Calculations on amorphous Al0.65Si0.35OxNy (N/(N+O) = 0.37) with r²SCAN with HSE06's shift (remark: a learned potential made the glass) yield a computed Tauc-plot optical bandgap of 5.010 eV and a n at 633 nm of 1.802. With r²SCAN with HSE06's shift, we obtain for amorphous As16Sb44Te40 (remark: a learned potential made the glass; this method failed a lab check: Tauc gap, between like materials) a computed Tauc-plot optical bandgap of 0.481 eV. With r²SCAN with HSE06's shift, we obtain for amorphous Si0.51Al0.49OxNy (N/(N+O) = 0.51) (remark: a learned potential made the glass) a computed Tauc-plot optical bandgap of 4.939 eV and a n at 633 nm of 1.843. Calculations on amorphous Hf80Sc14Y6 oxide with r²SCAN with HSE06's shift (remark: a learned potential made the glass) yield a computed Tauc-plot optical bandgap of 5.398 eV and a n at 633 nm of 2.091.